ZrNi4Ag (F-43m)
functional: GGA-PBEsol
near-Fermi-level density of states (DOS, window half-width ≈ 0.4 eV): 0.759 states/eV per atom

MnSc3S6 (No. 146), titanium-on-scandium substitution (site 1 of 3), 1 out of 9
functional: r²SCAN
near-Fermi-level density of states (DOS, window half-width ≈ 0.4 eV): 0.226 states/eV per atom
spin polarisation near the Fermi level: 98.38 %
total magnetic moment per cell: 13 μB
maximum site-projected spin moment: 4.291 μB

titanium monotelluride (TiTe) (No. 129), freestanding sheet, N = 2 layers
functional: MS-B86bl
near-Fermi-level density of states (DOS, window half-width ≈ 0.2 eV): 0.772 states/eV per atom

TcRb2F6 (No. 164), neutral rubidium self-interstitial, simulation box of 27 atoms
functional: GGA-PBEsol
largest displacement of a host atom: 1.875 Å

CaCu2Al (R-3m), neutral H interstitial, 32-atom cell, from the pure elements
functional: r²SCAN
defect formation enthalpy ΔHf: -0.3 eV

Ag7Pd2 (No. 162), (10-10) surface plane, 4.3 Å thick film
functional: DFT-LDA
remark: doubtful
vacuum work function: 4.5 eV

Rh7Ga (Fm-3m)
functional: rev-vdW-DF2
near-Fermi-level density of states (DOS, window half-width ≈ 0.4 eV): 1.058 states/eV per atom

In9LaCa2 (No. 123), scandium-on-calcium substitution, 1 out of 4
functional: WC
remark: doubtful: it includes the strain energy of another functional's geometry
substitution energy E_sub: 0.1 eV

Cu2Pd3W (No. 123), vanadium-on-tungsten substitution, 1 out of 4
functional: DFT-LDA
remark: doubtful: it includes the strain energy of another functional's geometry
substitution energy E_sub: -0.3 eV

MnMoNbTa (No. 99), chromium-on-manganese substitution, 1 out of 8
functional: HSE
near-Fermi-level density of states (DOS, window half-width ≈ 0.4 eV): 0.573 states/eV per atom

BiY4Te3 (No. 139), (100) surface plane, 15.3 Å thick film
functional: SOGGA
near-Fermi-level density of states (DOS, window half-width ≈ 0.2 eV): 0.492 states/eV per atom

Zr2YCa3N6, (010)-cut slab, ~10 Å thick ({11-20} of the parent hexagonal lattice), outermost Ca replaced by Sr
functional: HSE
vacuum work function: 3.6 eV